Calculated properties

With r2SCAN+rVV10, we obtain for lone ruthenium adatom on suspended monolayer graphene with a subnanometre pore of one missing C6 ring, its 6 rim atoms replaced by nitrogen (where it lands) (remark: this method missed its lab check) a distance of the atom from the monolayer mid-plane of 0.00 Å.
Calculations on Mn (single atom) / free-standing pristine 1L GaS (at its deepest site) with r2SCAN+rVV10 yield a distance of the atom from the monolayer mid-plane of 0.01 Å, a Q$_{B}$(Mn) of 0.29 e, a Hirshfeld spin population of Mn, N↑ − N↓ of 2.90 μB, a net magnetic moment (spin) of 3 μB and a distance of closest approach between Mn and Ga atoms of 2.44 Å.